compound  space group  system  theory  remark  formation enthalpy [eV]
AlNbO$_{4}$  Cmmm, No. 65  neutral missing O atom (next to 1 Al and 2 Nb), under +2% of biaxial strain in the (001) plane ({001} on the underlying tetragonal axes), 24-atom cell, from the pure elements  SevenNet-l3i5 (machine-learned potential)  -  4.32
TiSi$_{2}$C$_{3}$  I-4m2, No. 119  neutral C antisite on the Si site, 54-atom cell, from the pure elements  DFT (PBE)  -  4.05
gray selenium (Se)  -  neutral vacancy, 27-atom cell, from the pure elements  DFT-LDA  doubtful: it includes the strain energy of another functional's geometry  1.34
alpha-BiB3O6  C2  neutral F interstitial, 30-atom cell, from the pure elements  r2SCAN meta-GGA  doubtful: it includes the strain energy of another functional's geometry  -0.69
CdSnPAs  R3m, No. 160  neutral missing P atom, 28-atom cell, from the pure elements  DFT-LDA  doubtful: it includes the strain energy of another functional's geometry  1.16
In$_{2}$ScAlO$_{6}$  P-6m2, No. 187  neutral missing O atom (next to 3 Al), 40-atom cell, from the pure elements  r2SCAN+D3(BJ)-ATM  -  6.63
In$_{3}$Ga$_{2}$AlN$_{6}$  Cm, No. 8  neutral missing Ga atom (site 2 of 2), 36-atom cell, from the pure elements  SevenNet-l3i5 (machine-learned potential)  -  7.00
W$_{2}$MoSi$_{6}$  Fmmm, No. 69  neutral missing Si atom (next to 1 Mo, 5 Si and 4 W), 27-atom cell, from the pure elements  PET-OMat-S (machine-learned potential)  -  2.29
Cd$_{2}$STe  R3m, No. 160  neutral Te self-interstitial, 28-atom cell, from the pure elements  DFT (PBEsol)  -  1.48
HfZr$_{2}$TiO$_{8}$  Pm, No. 6  neutral interstitial H atom, 24-atom cell, from the pure elements  DFT (PBEsol)  -  0.99
CoNi$_{3}$Si$_{8}$  Cmmm, No. 65  neutral missing Si atom (next to 2 Co, 2 Ni and 6 Si), 24-atom cell, from the pure elements  DFT-LDA  doubtful: it includes the strain energy of another functional's geometry  1.95
PdSeS  P2$_{1}$/c, No. 14  neutral missing Se atom, 24-atom cell, from the pure elements  MACE-MPA-0 (machine-learned potential)  doubtful: it relaxed to a cell whose proportions differ from the given one's by over 8%  1.75
Ta$_{5}$NbN$_{6}$  Pm, No. 6  neutral Nb antisite on the Ta site (site 3 of 5), 24-atom cell, from the pure elements  SevenNet-0 (machine-learned potential)  -  0.15
In$_{6}$PAs$_{3}$Sb$_{2}$  P3m1, No. 156  neutral missing As atom (site 1 of 3), 36-atom cell, from the pure elements  MACE-MPA-0 (machine-learned potential)  -  0.49
defect chalcopyrite CdAl$_{2}$S$_{4}$  I-4, No. 82  neutral missing S atom, 35-atom cell, from the pure elements  r2SCAN meta-GGA  doubtful: it includes the strain energy of another functional's geometry  3.50
GaAl$_{3}$PAs$_{3}$  R3m, No. 160  neutral Al antisite on the As site (next to 3 Al and 1 Ga), 32-atom cell, from the pure elements  DFT (PBE)  -  2.94